Relaxed structures from a DFT study of atomic H adsorbed on Al/Rh-terminated RhAl(110) precovered with 7.9 CH3 per nm²

They can include metastable forms and reference structures, such as a clean host or a free molecule. Learned potentials proposed many of the starting structures, and made any amorphous part.

A slab (Al32C8H25Rh32), relaxed in rev-vdW-DF2 with the first 32 atoms held:
97
Lattice="10.3569 0 0 -3.4523 9.7646 0 0 0 22.5" pbc="T T F"
Rh 0.863 1.221 6
Al 3.452 1.221 6
Rh 6.042 1.221 6
Al 8.631 1.221 6
Al 0 3.662 6
Rh 2.589 3.662 6
Al 5.178 3.662 6
Rh 7.768 3.662 6
Rh -0.863 6.103 6
Al 1.726 6.103 6
Rh 4.315 6.103 6
Al 6.905 6.103 6
Al -1.726 8.544 6
Rh 0.863 8.544 6
Al 3.452 8.544 6
Rh 6.042 8.544 6
Al 0 0 8.114
Rh 2.589 0 8.114
Al 5.178 0 8.114
Rh 7.768 0 8.114
Rh -0.863 2.441 8.114
Al 1.726 2.441 8.114
Rh 4.315 2.441 8.114
Al 6.905 2.441 8.114
Al -1.726 4.882 8.114
Rh 0.863 4.882 8.114
Al 3.452 4.882 8.114
Rh 6.042 4.882 8.114
Rh -2.589 7.324 8.114
Al 0 7.324 8.114
Rh 2.589 7.324 8.114
Al 5.179 7.324 8.114
Rh 0.883 1.209 10.189
Rh 6.011 1.243 10.184
Rh 7.789 3.645 10.188
Rh 2.57 3.675 10.186
Rh -0.897 6.126 10.206
Rh 4.333 6.085 10.184
Rh 0.889 8.528 10.187
Rh 6.04 8.547 10.226
Al 3.456 1.224 10.265
Al 8.628 1.217 10.267
Al 0.005 3.661 10.269
Al 5.177 3.659 10.266
Al 1.727 6.096 10.265
Al 6.903 6.096 10.261
Al 3.455 8.547 10.263
Al -1.718 8.551 10.261
Rh 7.75 0.005 12.321
Rh 4.317 2.444 12.345
Al -1.701 4.842 12.342
Rh 0.887 4.867 12.332
Al 0.047 7.315 12.34
Al 5.17 7.308 12.345
Al 0.009 0.003 12.369
Rh -0.839 2.412 12.37
Al 1.742 2.426 12.359
Al 6.913 2.431 12.362
Al 3.471 4.87 12.357
Rh 6.073 4.872 12.36
Rh -2.595 7.339 12.366
Rh 2.622 7.306 12.359
Rh -0.832 9.746 12.355
Al 1.741 9.762 12.365
H -1.6 6.604 13.427
C 6.895 8.04 14.305
C 7.059 0.474 14.359
C 3.769 2.83 14.428
C 0.346 5.261 14.411
C -0.614 2.234 14.523
C 6.348 4.767 14.514
C 2.938 7.107 14.502
H 6.78 9.116 14.541
C -0.537 9.477 14.496
H 5.946 7.572 14.616
H 6.079 0.088 14.686
H 7.111 1.523 14.694
H -0.628 4.876 14.746
H 0.424 6.306 14.745
H 2.814 2.397 14.759
H 3.79 3.881 14.754
H -0.549 8.431 14.83
H 3.825 0.189 14.881
H 9.574 1.217 14.895
H 0.361 2.585 14.884
H 6.315 3.743 14.906
H 1.125 4.689 14.934
H 7.275 5.248 14.852
H 5.502 5.321 14.947
H 2.888 6.072 14.86
H 3.87 7.558 14.862
H 4.371 9.681 14.918
H 2.052 0.22 14.95
H 4.576 2.305 14.959
H 8.967 2.882 14.956
H -2.687 7.672 14.987
H 2.103 7.662 14.954

A slab (Al32C8H25Rh32), relaxed in rev-vdW-DF2 with the first 32 atoms held:
97
Lattice="10.3569 0 0 -3.4523 9.7646 0 0 0 22.5" pbc="T T F"
Rh 0.863 1.221 6
Al 3.452 1.221 6
Rh 6.042 1.221 6
Al 8.631 1.221 6
Al 0 3.662 6
Rh 2.589 3.662 6
Al 5.178 3.662 6
Rh 7.768 3.662 6
Rh -0.863 6.103 6
Al 1.726 6.103 6
Rh 4.315 6.103 6
Al 6.905 6.103 6
Al -1.726 8.544 6
Rh 0.863 8.544 6
Al 3.452 8.544 6
Rh 6.042 8.544 6
Al 0 0 8.114
Rh 2.589 0 8.114
Al 5.178 0 8.114
Rh 7.768 0 8.114
Rh -0.863 2.441 8.114
Al 1.726 2.441 8.114
Rh 4.315 2.441 8.114
Al 6.905 2.441 8.114
Al -1.726 4.882 8.114
Rh 0.863 4.882 8.114
Al 3.452 4.882 8.114
Rh 6.042 4.882 8.114
Rh -2.589 7.324 8.114
Al 0 7.324 8.114
Rh 2.589 7.324 8.114
Al 5.179 7.324 8.114
Rh 0.837 1.23 10.195
Rh 6.07 1.197 10.193
Rh 2.619 3.643 10.183
Rh 7.749 3.671 10.193
Rh -0.832 6.081 10.197
Rh 4.284 6.132 10.202
Rh 6.052 8.534 10.208
Rh 0.849 8.553 10.197
Al 3.45 1.214 10.259
Al 8.641 1.218 10.277
Al 0.005 3.652 10.265
Al 5.188 3.664 10.255
Al 1.735 6.1 10.257
Al 6.922 6.088 10.257
Al -1.717 8.54 10.269
Al 3.455 8.543 10.264
Al 5.175 0.012 12.321
Rh -0.829 2.441 12.324
Al 6.935 2.415 12.342
Rh 6.069 4.854 12.306
Al 5.306 7.238 12.316
Rh -0.845 9.754 12.325
Al 1.766 2.413 12.351
Rh 4.365 2.418 12.354
Al -1.684 4.838 12.392
Rh 0.943 4.845 12.354
Al 3.5 4.856 12.353
Rh -2.506 7.269 12.374
Al 0.04 7.303 12.385
Rh 2.582 7.321 12.372
Al -3.396 9.741 12.384
Rh 4.39 9.737 12.457
H 3.925 8.147 13.172
C 8.817 3.184 14.299
C 5.303 5.424 14.306
C 1.901 0.475 14.358
C 1.741 7.727 14.375
C 4.554 2.3 14.513
C 1.265 4.606 14.493
C -2.385 7.169 14.54
C 7.835 0.186 14.625
H 7.841 2.815 14.647
H 8.847 4.253 14.591
H 4.333 5.02 14.641
H 5.314 6.483 14.621
H 0.908 0.115 14.68
H 1.971 1.525 14.686
H 0.718 7.415 14.651
H 1.837 8.778 14.692
H 1.173 3.571 14.847
H 4.476 1.271 14.887
H -0.758 2.699 14.899
H 5.487 2.742 14.883
H 3.718 2.877 14.932
H 6.078 4.91 14.892
H 2.22 5.005 14.857
H 7.857 6.145 14.914
H -1.447 7.585 14.925
H 7.145 7.771 14.945
H -0.803 9.673 14.93
H 8.762 0.653 14.973
H 6.984 0.8 14.953
H 0.458 5.195 14.952
H 2.421 7.122 14.99
H 4.285 8.958 15.083

A slab (Al32C8H25Rh32), relaxed in rev-vdW-DF2 with the first 32 atoms held:
97
Lattice="10.3569 0 0 -3.4523 9.7646 0 0 0 22.5" pbc="T T F"
Rh 0.863 1.221 6
Al 3.452 1.221 6
Rh 6.042 1.221 6
Al 8.631 1.221 6
Al 0 3.662 6
Rh 2.589 3.662 6
Al 5.178 3.662 6
Rh 7.768 3.662 6
Rh -0.863 6.103 6
Al 1.726 6.103 6
Rh 4.315 6.103 6
Al 6.905 6.103 6
Al -1.726 8.544 6
Rh 0.863 8.544 6
Al 3.452 8.544 6
Rh 6.042 8.544 6
Al 0 0 8.114
Rh 2.589 0 8.114
Al 5.178 0 8.114
Rh 7.768 0 8.114
Rh -0.863 2.441 8.114
Al 1.726 2.441 8.114
Rh 4.315 2.441 8.114
Al 6.905 2.441 8.114
Al -1.726 4.882 8.114
Rh 0.863 4.882 8.114
Al 3.452 4.882 8.114
Rh 6.042 4.882 8.114
Rh -2.589 7.324 8.114
Al 0 7.324 8.114
Rh 2.589 7.324 8.114
Al 5.179 7.324 8.114
Rh 0.883 1.209 10.189
Rh 6.011 1.243 10.184
Rh 7.789 3.645 10.188
Rh 2.57 3.675 10.186
Rh -0.897 6.126 10.206
Rh 4.333 6.085 10.184
Rh 0.889 8.528 10.186
Rh 6.04 8.548 10.226
Al 3.456 1.224 10.265
Al 8.628 1.217 10.268
Al 0.005 3.661 10.269
Al 5.177 3.659 10.266
Al 1.727 6.096 10.265
Al 6.903 6.096 10.262
Al 3.454 8.547 10.263
Al -1.718 8.551 10.261
Rh 7.75 0.005 12.322
Rh 4.317 2.443 12.345
Al -1.701 4.842 12.342
Rh 0.887 4.867 12.332
Al 0.046 7.315 12.339
Al 5.169 7.308 12.344
Al 0.009 0.003 12.369
Rh -0.84 2.413 12.369
Al 1.741 2.426 12.359
Al 6.913 2.432 12.362
Al 3.47 4.87 12.357
Rh 6.072 4.873 12.36
Rh -2.596 7.34 12.366
Rh 2.62 7.307 12.359
Rh -0.832 9.746 12.353
Al 1.741 9.762 12.364
H -1.605 6.597 13.426
C 6.899 8.042 14.305
C 7.065 0.475 14.361
C 3.777 2.823 14.431
C 0.341 5.26 14.41
C -0.609 2.233 14.522
C 6.353 4.765 14.514
C 2.928 7.111 14.503
H 6.789 9.118 14.541
C -0.524 9.47 14.492
H 5.948 7.578 14.616
H 6.087 0.088 14.691
H 7.115 1.525 14.694
H -0.633 4.874 14.745
H 0.418 6.304 14.745
H 2.82 2.394 14.762
H 3.804 3.872 14.759
H -0.542 8.422 14.825
H 3.843 0.173 14.875
H 9.586 1.215 14.895
H 0.364 2.59 14.882
H 6.318 3.741 14.906
H 1.12 4.688 14.934
H 7.282 5.243 14.851
H 5.509 5.321 14.949
H 2.88 6.075 14.861
H 3.86 7.563 14.864
H 4.38 9.685 14.92
H 2.07 0.218 14.951
H 4.582 2.292 14.96
H 8.968 2.875 14.957
H -2.685 7.669 14.986
H 2.092 7.665 14.954

A slab (Al32C8H25Rh32), relaxed in rev-vdW-DF2 with the first 32 atoms held:
97
Lattice="10.3569 0 0 -3.4523 9.7646 0 0 0 22.5" pbc="T T F"
Rh 0.863 1.221 6
Al 3.452 1.221 6
Rh 6.042 1.221 6
Al 8.631 1.221 6
Al 0 3.662 6
Rh 2.589 3.662 6
Al 5.178 3.662 6
Rh 7.768 3.662 6
Rh -0.863 6.103 6
Al 1.726 6.103 6
Rh 4.315 6.103 6
Al 6.905 6.103 6
Al -1.726 8.544 6
Rh 0.863 8.544 6
Al 3.452 8.544 6
Rh 6.042 8.544 6
Al 0 0 8.114
Rh 2.589 0 8.114
Al 5.178 0 8.114
Rh 7.768 0 8.114
Rh -0.863 2.441 8.114
Al 1.726 2.441 8.114
Rh 4.315 2.441 8.114
Al 6.905 2.441 8.114
Al -1.726 4.882 8.114
Rh 0.863 4.882 8.114
Al 3.452 4.882 8.114
Rh 6.042 4.882 8.114
Rh -2.589 7.324 8.114
Al 0 7.324 8.114
Rh 2.589 7.324 8.114
Al 5.179 7.324 8.114
Rh 0.837 1.23 10.194
Rh 6.07 1.197 10.193
Rh 2.619 3.643 10.183
Rh 7.749 3.671 10.193
Rh -0.833 6.081 10.197
Rh 4.284 6.132 10.202
Rh 6.052 8.534 10.208
Rh 0.849 8.553 10.197
Al 3.45 1.214 10.259
Al 8.641 1.218 10.276
Al 0.005 3.652 10.265
Al 5.188 3.664 10.255
Al 1.734 6.1 10.257
Al 6.921 6.088 10.257
Al -1.717 8.54 10.269
Al 3.455 8.543 10.264
Al 5.175 0.012 12.322
Rh -0.829 2.441 12.324
Al 6.935 2.415 12.342
Rh 6.069 4.855 12.306
Al 5.305 7.238 12.317
Rh -0.845 9.756 12.325
Al 1.766 2.413 12.352
Rh 4.365 2.419 12.354
Al -1.684 4.838 12.391
Rh 0.943 4.845 12.354
Al 3.5 4.857 12.352
Rh -2.506 7.27 12.374
Al 0.039 7.303 12.384
Rh 2.583 7.322 12.372
Al -3.396 9.742 12.383
Rh 4.39 9.738 12.457
H 3.923 8.15 13.171
C 8.817 3.185 14.298
C 5.301 5.43 14.305
C 1.903 0.479 14.358
C 1.752 7.726 14.379
C 4.558 2.303 14.514
C 1.265 4.607 14.494
C -2.385 7.173 14.54
C 7.846 0.182 14.625
H 7.842 2.812 14.648
H 8.843 4.255 14.589
H 4.328 5.031 14.637
H 5.317 6.489 14.622
H 0.907 0.125 14.678
H 1.979 1.528 14.687
H 0.729 7.414 14.656
H 1.848 8.777 14.694
H 1.173 3.573 14.848
H 4.478 1.275 14.888
H -0.757 2.703 14.899
H 5.492 2.745 14.883
H 3.722 2.882 14.933
H 6.073 4.912 14.891
H 2.219 5.008 14.857
H 7.849 6.15 14.914
H -1.443 7.582 14.925
H 7.15 7.782 14.945
H -0.805 9.672 14.93
H 8.771 0.654 14.971
H 6.993 0.79 14.957
H 0.458 5.195 14.953
H 2.435 7.123 14.992
H 4.305 8.953 15.083

A slab (Al32C8H25Rh32), relaxed in rev-vdW-DF2 with the first 32 atoms held:
97
Lattice="10.3569 0 0 -3.4523 9.7646 0 0 0 22.5" pbc="T T F"
Rh 0.863 1.221 6
Al 3.452 1.221 6
Rh 6.042 1.221 6
Al 8.631 1.221 6
Al 0 3.662 6
Rh 2.589 3.662 6
Al 5.178 3.662 6
Rh 7.768 3.662 6
Rh -0.863 6.103 6
Al 1.726 6.103 6
Rh 4.315 6.103 6
Al 6.905 6.103 6
Al -1.726 8.544 6
Rh 0.863 8.544 6
Al 3.452 8.544 6
Rh 6.042 8.544 6
Al 0 0 8.114
Rh 2.589 0 8.114
Al 5.178 0 8.114
Rh 7.768 0 8.114
Rh -0.863 2.441 8.114
Al 1.726 2.441 8.114
Rh 4.315 2.441 8.114
Al 6.905 2.441 8.114
Al -1.726 4.882 8.114
Rh 0.863 4.882 8.114
Al 3.452 4.882 8.114
Rh 6.042 4.882 8.114
Rh -2.589 7.324 8.114
Al 0 7.324 8.114
Rh 2.589 7.324 8.114
Al 5.179 7.324 8.114
Rh 0.862 1.225 10.226
Rh 6.069 1.204 10.186
Rh 2.609 3.65 10.19
Rh 7.737 3.684 10.184
Rh -0.842 6.087 10.188
Rh 4.296 6.116 10.186
Rh 6.06 8.526 10.183
Rh 0.829 8.567 10.206
Al 3.461 1.228 10.261
Al 8.633 1.224 10.262
Al -0.003 3.659 10.268
Al 5.182 3.665 10.265
Al 1.731 6.102 10.27
Al 6.904 6.1 10.266
Al -1.728 8.538 10.262
Al 3.453 8.538 10.264
Rh 9.475 2.447 12.323
Rh 6.043 4.885 12.346
Al 0.024 7.284 12.342
Rh 2.614 7.31 12.332
Al 6.892 9.749 12.34
Al 1.772 9.757 12.339
Rh 2.584 0.019 12.367
Al 1.734 2.443 12.373
Rh 4.347 2.425 12.351
Al 6.919 2.439 12.363
Al -1.718 4.874 12.362
Rh 0.886 4.855 12.371
Al 3.466 4.868 12.36
Rh -2.56 7.317 12.36
Al 5.196 7.312 12.356
Rh 4.345 9.749 12.357
H 0.115 9.031 13.428
C 1.744 0.742 14.307
C 8.795 2.909 14.365
C 5.509 5.258 14.434
C 2.079 7.706 14.413
H 1.594 1.816 14.532
C 4.687 2.134 14.485
C 1.107 4.687 14.525
C -2.282 7.215 14.515
C 4.68 9.54 14.496
H 0.816 0.245 14.634
H 7.818 2.518 14.693
H 8.844 3.958 14.699
H 1.104 7.327 14.749
H 2.164 8.75 14.748
H 4.688 1.085 14.816
H 4.557 4.82 14.766
H 5.527 6.307 14.762
H 9.07 0.22 14.852
H -0.794 2.354 14.923
H 5.597 2.614 14.865
H 0.937 3.672 14.9
H 2.081 5.039 14.886
H 8.056 6.191 14.908
H 2.856 7.129 14.935
H -1.361 7.708 14.851
H 7.222 7.757 14.948
H 4.627 8.504 14.853
H 7.304 0.334 14.954
H 2.541 0.413 14.982
H 3.824 2.632 14.951
H 6.321 4.734 14.96
H 0.331 5.336 14.957
